Calculated properties

one-shot HSE06 on r2SCAN+rVV10 orbitals and geometries gives a free-standing HfO2 slab (parent phase: polar orthorhombic Pca21, orientation: (101), cation layers: 8) (polar c axis, 1×2 supercell, 3 OH⁻ adsorbed on the positive surface and as many H⁺ on the negative surface per 73 Å² cell) (remark: not checked against measurements) an energy of the crystal that it was cut from relative to the bulk monoclinic (P21/c) phase of 71.9 meV per cation. HISS gives Si-site C complexed with H in the vicinity of the interface between SiO2 and basal-plane 4H-SiC (Si-face (0001) 4H-SiC under study at interface 1 with SiO2, defect depth 0.8 Å in the 4H-SiC) (remark: one site in one model; one charge is only metastable; the passivant doesn't stay bonded at the defect; includes a wider rearrangement of the stack; its depth differs with its charge; the same calculation in HSE06 missed its lab check) a transition level above valence band of 4H-SiC (+2/+1) of -0.51 eV. r2SCAN+rVV10 predicts that SiH2(NHtBu)2 adsorbed on bare rutile SnO2(110) (intact molecule, surface coverage 0.58 nm^-2) (remark: at best metastable, as a reacted form is lower in r2SCAN+rVV10) has a net Bader charge on the adsorbate of 0.30 e and a vacuum level shift on adsorption of -1.16 eV. r2SCAN predicts that Si on Zr's site in monoclinic ZrO2 (space group P21/c) (net spin 0 μB at charge 0 and 1 μB at charge -1, in a metastable form at charge 0) (remark: this method missed its lab check) has a transition level above valence band (0/-1) of 3.75 eV and a transition level below conduction band (0/-1) of 0.40 eV. transition-state theory on r2SCAN+rVV10 predicts that the reaction Mo(PhEt)2 → C16H19Mo* + H* (by C-H scission, on the surface's metal atoms; Mo(PhEt)2 = bis(ethylbenzene)molybdenum) at a full inhibitor layer of pyridine (bound by pyridine → C5H4N* + ½ H2; 4.5 per nm²) on bare TiN(100) (1.78 nm² cell, gas at 10 Pa) (remark: not checked against measurements; a structure isn't fully relaxed; its electronic state is in doubt; other bonds change too; the inhibitors move aside, over an unknown barrier; with estimated vibrations) has a log10 of the reaction probability per collision (250 °C) of -24.0. r2SCAN-D4//ωB97X-D3(BJ) predicts that the gas-phase ion-pair formation e⁻ + RhCp(CO)(py) → Rh(CO)(py)⁺ + Cp⁻ + e⁻ (py: pyridine) (remark: not checked against measurements; a ground state's spin is unsure) has a thermochemical threshold energy at 0 K of 8.01 eV. PBE0-D3(BJ) gives gaseous ZrCl2(NMe2)2 a shortest Zr-Cl distance (centre to ligand) of 2.377 Å, a longest Zr-Cl distance (centre to ligand) of 2.387 Å, a Zr-N distance (centre to ligand) of 1.996 Å, an intrinsic atomic orbital charge on the central Zr of 1.32 e and a Bader charge on the central Zr of 2.36 e. HSE06 on r2SCAN+rVV10 geometries predicts that perovskite CaTiO3 with 1 Sc for Ti and 1 Ta for Ti in 8 formula units (lowest arrangement found, stress-free, space group P1) (remark: not checked against measurements) has a calculated band gap of 4.0 eV. optB88-vdW//rev-vdW-DF2 predicts that the dissociation of SiF3N(CH3)2* into SiF2N(CH3)2* and F* on Si-terminated hexagonal MoSi2(10-11) (remark: the same calculation in rev-vdW-DF2 missed its lab check) has an activation barrier from the adsorbed reactant of 1.07 eV and an energy of the transition state relative to the gas-phase reactant of 0.43 eV. DD-r2SCAN + one-dimensional multiphonon theory with HSE06 coupling predicts that a complex of Sn incorporated on the Si sublattice and a vacancy on the O sublattice in α-quartz silica (M_tot = 0 μ_B at q = 0, M_tot = 1 μ_B at q = -1) (remark: from an extrapolated curve; such values missed their lab check badly, and real capture can be far faster) has a direct multiphonon capture cross-section at 300 K (electron capture at charge 0) of 6.9e-15 cm². ωB97M-V//ωB97X-D3(BJ) gives the gas-phase dissociation Ge(OEt)⁺ → Ge⁺ + OEt (remark: not checked against measurements; a structure keeps a stray imaginary mode) a dissociation energy at 0 K of 4.95 eV. scalar-relativistic LDA gives a free pair of neutral gold and mercury atoms (lowest-lying state found, measured from the free-atom dissociation limit) (remark: not checked against measurements) an interaction energy (1 Å apart) of 375.2 eV, an interaction energy (1.1 Å apart) of 241.5 eV, an interaction energy (1.2 Å apart) of 156.8 eV, an interaction energy (1.3 Å apart) of 102.0 eV, an interaction energy (1.4 Å apart) of 66.70 eV and an interaction energy (1.5 Å apart) of 43.15 eV. B2GP-PLYP-D3(BJ)//ωB97X-D3(BJ) predicts that the gas-phase dissociative ionization e⁻ + furan → C4H3O (SMILES [c]1ccoc1) + H⁺ + 2 e⁻ (remark: this method's mean absolute error is over its lab check's limit) has a thermochemical threshold energy at 0 K of 18.67 eV. transition-state theory on RPBE//r2SCAN+rVV10 gives the reaction SiH3* + H* → SiH2* + H2(g) (elimination from an adsorbed fragment; the group's H leaves with the other site's H) at an atom of a step's edge and the lower terrace's nearest (Si-SiH3 and C-H) on otherwise H-terminated 4H-SiC(000-1) with bilayer steps (periodic surface cell, 2.62 nm²) (remark: not checked against measurements) a log10 of the rate constant of crossing the barrier in s⁻¹ (1100 °C) of 1.5, a log10 of the rate constant of crossing the barrier in s⁻¹ (1350 °C) of 3.2 and a log10 of the rate constant of crossing the barrier in s⁻¹ (1600 °C) of 4.5. ωB97M-V//ωB97X-D3(BJ) gives gaseous W(CO)3(PH3) (name: tricarbonyl(phosphine)tungsten) (remark: not checked against measurements) a vertical ionization energy of 7.45 eV, a vertical electron affinity of 1.29 eV, an adiabatic electron affinity of 1.41 eV and an anion vertical detachment energy of 1.50 eV. r2SCAN+rVV10 predicts that trisilylamine adsorbed on hydroxylated bixbyite Y2O3(111), with 3.1 bridging OH per nm² (intact molecule, surface coverage 0.52 nm^-2) (remark: not checked against measurements) has an adsorption energy (negative if bound) of -1.97 eV.